DFT results

- gaseous AsO2I⁺, doublet, cation of: iododioxoarsenic: ωB97X-D3(BJ) harmonic wavenumber (mode 1 of 6 in ascending order) 111 cm-1, harmonic wavenumber (mode 2 of 6 in ascending order) 183 cm-1, harmonic wavenumber (mode 3 of 6 in ascending order) 202 cm-1, harmonic wavenumber (mode 4 of 6 in ascending order) 305 cm-1, harmonic wavenumber (mode 5 of 6 in ascending order) 755 cm-1, harmonic wavenumber (mode 6 of 6 in ascending order) 1103 cm-1
- zinc-blende ZnS (space group F-43m), sodium dopant on a zinc site adjacent to hydrogen at an interstitial site, charge 0, C3v symmetry, local vibrational mode: the 3rd highest of 8, 2-fold degenerate: DFT (r2SCAN) harmonic wavenumber 381 cm-1, harmonic wavenumber (64-site cell, one k-point) 388 cm-1
- gaseous SnFI2⁻, singlet, anion of: fluorodiiodotin: ωB97X-D3(BJ) harmonic wavenumber (mode 1 of 6 in ascending order) 50 cm-1, harmonic wavenumber (mode 2 of 6 in ascending order) 112 cm-1, harmonic wavenumber (mode 3 of 6 in ascending order) 120 cm-1, harmonic wavenumber (mode 4 of 6 in ascending order) 174 cm-1, harmonic wavenumber (mode 5 of 6 in ascending order) 183 cm-1, harmonic wavenumber (mode 6 of 6 in ascending order) 518 cm-1
- bixbyite In2O3 (space group Ia-3), Hf on In's site next to interstitial O, charge +1, C1 symmetry, local vibrational mode: the 2nd highest of 2, an asymmetric Hf-O-In stretch: HSE06 at r2SCAN's lattice (remark: its lab check passed, but had no case like this; may lie within the host's longitudinal optical band) harmonic wavenumber 664 cm-1
- diamond cubic Si (space group Fd-3m), B on Si's site next to Zn on Si's site, charge -1, C3v symmetry, local vibrational mode: the only one, 2-fold degenerate: RPBE at r2SCAN's lattice harmonic wavenumber (64-site cell, one k-point) 673 cm-1
- monoclinic HfO2 (space group P21/c), C on O's site next to F on O's site, charge +2, at a 3-fold site of O, C1 symmetry, local vibrational mode: the only one, mainly a stretch of O-C: PBEsol at r2SCAN's lattice (remark: its lab check passed, but had no case like this) harmonic wavenumber 935 cm-1
- amorphous SiO2 with a surface OH density of 4.1 nm⁻², band of the O-H stretch of hydrogen-bonded OH bonded to Si (the 2nd highest in wavenumber of 3 such; one mode per cell) at the reacting site after the step O-H* + SiMe3(NMe2) → O-SiMe2(NMe2)* + CH4, A_cell = 1.5 nm²: DFT-PBEsol (remark: such values missed their lab check in r2SCAN+rVV10; one small patch, and a learned potential made the glass; the product may have lower forms) harmonic wavenumber 2952 cm-1
- wurtzite gallium(III) nitride, nitrogen monovacancy adjacent to hydrogen at an interstitial site, charge +2, C3v symmetry, local vibrational mode: the highest of 2, 2-fold degenerate: PBEsol at r2SCAN's lattice (remark: the H fills the vacancy; may lie within the host's longitudinal optical band) harmonic wavenumber (72-site cell, one k-point) 747 cm-1
- Si0.5Ge0.5(100)-(2×1), with one H on each dimer atom, band of the Si-H stretch of SiH bonded to three Ge (mixed with the Si-H stretch of SiH bonded to two Ge and Si; one mode per cell), 1.2 nm² cell: r2SCAN+rVV10 (remark: one random arrangement of the alloy) harmonic wavenumber 2159 cm-1, anharmonic wavenumber (Morse estimate) 2078 cm-1, harmonic wavenumber with D in place of H 1554 cm-1
- clean Si0.25Ge0.75(001)-2×1, band of the bend of SiH bonded to two Ge and Si (2 modes per cell) at the reacting site after the step GeH4(g) → GeH3* + H* (at the two atoms of one dimer (bare Si and bare Si)), A_cell = 2.5 nm²: rev-vdW-DF2 (remark: the product may have lower forms) harmonic wavenumber (intensity-weighted mean) 579 cm-1
- Ge(100)-(2×1) with 0.5 ML OH and 0.5 ML H (one of each on every dimer, OH all on one side of the row), band of the N-C stretch of CH3 bonded to N (mixed with the skeletal bend at Hf bonded to three N and O; N-C stretch of CH2 bonded to C and N; the higher in wavenumber of 2 such; 3 modes per cell) at the reacting site after the step O-H* + Hf(NEtMe)4 → O-Hf(NEtMe)3* + HNEtMe, A_cell = 1.3 nm²: r2SCAN+rVV10 (remark: the product may have lower forms) harmonic wavenumber (intensity-weighted mean) 1150 cm-1
- hydroxylated α-Al2O3(0001) surface with 15.3 bridging OH groups per nm², gain peak (mostly the O-H stretch of hydrogen-bonded OH bonded to two Al and Hf; the higher in wavenumber of 2 such) in the infrared difference spectrum (after less before, reacting groups only, field normal to the surface, 20 cm-1 line width) of the step O-HfCl3* + H2O → O-HfCl2(OH)* + HCl (earlier: HfCl4 binds at O-H and loses Cl as HCl), A_cell = 1.4 nm²: r2SCAN+rVV10 (remark: such values missed their lab check in r2SCAN+rVV10; the product may have lower forms) harmonic wavenumber 3431 cm-1
- β-Si3N4 (space group P63/m), C on Si's site next to O on N's site, charge -2, C1 symmetry, local vibrational mode: the highest of 2 found about its light atoms, an asymmetric Si-O-Si stretch: DFT (r2SCAN) (remark: may lie within the host's longitudinal optical band) harmonic wavenumber 1169 cm-1
- AlN(10-10), with one NH2 on each top Al and one H on each top N, band of the scissor of NH2 bonded to Al (6 modes per cell) at the reacting site before the step N-H* + HfCl4 → N-HfCl3* + HCl, 0.9 nm² cell: HSE06-D3(BJ) harmonic wavenumber (intensity-weighted mean) 1568 cm-1
- bare Ru(0001), band of the symmetric Ru-F stretch of F bonded to three Ru (one mode per cell) at the reacting site after the step MoF6 → MoF5* + F*, 1.0 nm² cell: rev-vdW-DF2 (remark: such values missed their lab check in r2SCAN+rVV10; the product may have lower forms) harmonic wavenumber 376 cm-1
- gaseous SiO(OH), name: hydroxooxosilicon: ωB97X-D3(BJ) harmonic wavenumber (mode 1 of 6 in ascending order) 294 cm-1, harmonic wavenumber (mode 2 of 6 in ascending order) 396 cm-1, harmonic wavenumber (mode 3 of 6 in ascending order) 769 cm-1, harmonic wavenumber (mode 4 of 6 in ascending order) 892 cm-1, harmonic wavenumber (mode 5 of 6 in ascending order) 1210 cm-1, harmonic wavenumber (mode 6 of 6 in ascending order) 3844 cm-1